Calculated properties

When a surface O atom (bonded to H and Ta, and to Hf of the adsorbate; level with the adsorbate-free surface's top heavy atom) beside reacted Hf(NMe2)4 (turned into C8H26HfN4 (with H2 from the slab, on O)) on OH-terminated amorphous Ta2O5 (4.7 OH nm⁻²) (at a coverage of 0.79/nm²) is calculated with r2SCAN on r2SCAN+rVV10 geometries (remark: one small patch, and a learned potential made the glass; the surface is metastable, as it has a lower form; other products may be lower), the initial-state Bader charge of O (no core hole) is -1.29 e and the Q_Bader of O (final state, incl. core-hole charge) is -0.85 e.
When the Ga–Y complex (Ga_Al–Y_Al) in alpha-Al2O3 (charge -1, spin 1/2, about C1 symmetry, nucleus: O with 3 Al at 1.84 to 1.94 Å and 1 Ga at 1.94 Å, 1.94 Å from the atom with the most spin) is calculated with HSE06 hybrid DFT (remark: this charge is never the stable one), the integrated p spin density inside the atomic PAW sphere is 0.054 electrons.
We ran optB88-vdW//rev-vdW-DF2 on the reaction Ru(C6H6)* → Ru(cyclo[CCHCHCHCHCH])* + H* on Ru/Si-terminated CsCl-type RuSi(110) precovered with 14.4 Si per nm² (surface cell area 0.97 nm²) (remark: the same calculation in rev-vdW-DF2 missed its lab check on clean surfaces' barriers; the surface itself rearranges; the barrier may be too low, as DFT didn't follow the whole path; it binds differently on the clean surface) and found that its change in apparent activation energy relative to the clean surface, both measured from the gas phase is -0.58 eV.
We ran r2SCAN+rVV10 with HSE06 band edges on an interstitial Pd atom (Pd_i) in ordered AlSb0.75As0.25 (P-43m, no. 215) (ordered alloy, under the most favorable growth conditions for the defect, Δμ_Pd = -1.36 eV relative to the elemental phase) (remark: a lower state may be missing; the defect may not keep this charge in a larger cell; an unsure finite-size correction; not checked against measurements) and found that its E_f(q = +3, E_F = E_VBM) is 2.15 eV.
We ran HSE06 on r2SCAN geometries on a Ga atom (bonded to 4 O at 1.82 to 1.89 Å) (the highest in coupling of 3 such) in amorphous InGaZnO_x (In/Ga/Zn molar ratio 1/2/1) (quenched, defect-free, sample ID 6) (remark: such values missed their lab check; a learned potential made the glass) and found that its C_Q (e²qQ/h) of ⁷¹Ga is 25.0 MHz.
When the dissociation step [Pt(C2H4NO2)(H2O)2]⁺ = [Pt(C2H4NO2)(OH)(H2O)] + H⁺ (aqueous) (ligand, in any protonation state: glycinate) is calculated with ωB97M-V/SMD//B3LYP-D4 with 12 explicit outer waters plus a DLPNO-CCSD(T) correction found without them (remark: the same calculation in ωB97M-V/SMD missed its lab check; the method's mean absolute error on like measurements is 1.9 log units), the pK_a at 25 °C is 6.3.
We ran r2SCAN+rVV10 on GaN:Be,Ge (4.17 and 4.17 cat%, respectively), layered hexagonal structure with the layers fixed flat (cell and ions relaxed to zero stress, single Ga44Be2Ge2N48 SQS cell) and found that its Q_Bader(Ga), mean is 1.71 e, its Q_Bader(Be), mean is 1.74 e, its Q_Bader(Ge), mean is 2.11 e and its Q_Bader(N), mean is -1.72 e.
We ran TASK on an O vacancy with 2 Al substituting for 2 neighboring Hf near the a-HfO2/a-InGaZnO4 interface (depth in a-HfO2 = 5.7 Å, relative to interface 1) (remark: one site in one model; the glass itself may hold the carrier; the defect moves or rebonds away from this site; involves a charge at which the stack's own anions bond to each other; the same calculation in HSE06 missed its lab check) and found that its +3/0 CTL referenced to the VBM of amorphous InGaZnO4 is 0.67 eV.
We ran LAK on r2SCAN geometries on a Zn atom (bonded to 5 O; 2.56 Å from the defect) at interstitial H (charge -1; as H on metal; nearest metals Zn at 1.7 Å, Zn at 1.7 Å, Zn at 2.6 Å, Zn at 2.7 Å and Zn at 3.0 Å) in amorphous InGaZnO_x (In/Ga/Zn molar ratio 2/1/3) (remark: such values missed their lab check; a learned potential made the glass; usually not the lowest form at this charge; includes a lasting rearrangement of the glass) and found that its ⁶⁷Zn NQCC (C_Q) is 13.4 MHz.
When one NO molecule in ordinary-density a-SiO2 constructed with a bond-switching algorithm (lowest-energy interstitial site of one cell, centre 3.1 Å from the nearest pristine host atom, shortest nonbonded contact O···O 2.92 Å) is calculated with r2SCAN+rVV10 (remark: not checked against measurements; the glass is a bond-switching model; the search can miss sites where the gas takes an electron or reacts), the solution energy E_sol (gas-phase reference, negative = bound) is -0.35 eV and the E_sol(with ZPE) − E_sol(without ZPE) is 0.03 eV.
When C on O's site next to In on Hf's site in monoclinic HfO2 (P21/c) (charge 0, spin 1/2, on the O site with 3 Hf at a mean 2.08 Å, about C1 symmetry, nucleus: Hf with 7 O at 2.04 to 2.26 Å, 3.02 Å from the atom with the most spin) is calculated with PBEsol on HSE06 geometries, the Voronoi spin population of the atom is 0.013 electrons.
We ran r2SCAN meta-GGA on diffusion of interstitial Mn in TiB2 (P6/mmm, no. 191) and found that its manganese Bader net charge in the minimum-energy state is -0.01 e, its μ(Mn) in the lowest-energy state is 0.71 μB, its relaxation volume in the lowest-energy state is 16.4 Å3, its closest Mn-Ti contact in the lowest-energy structure is 1.79 Å and its closest Mn-B contact in the lowest-energy structure is 1.94 Å.